Calculated properties

With HSE06 hybrid DFT, we obtain for rhombohedral CrMn$_{3}$Mo$_{2}$ in R$\bar{3}$m, rhombohedral a volume of 12.1 Å3/atom.
With r2SCAN meta-GGA, we obtain for TlScF6 in R-3 (remark: doubtful: two programs disagree under PBEsol) a volume of 15.3 Å3/atom.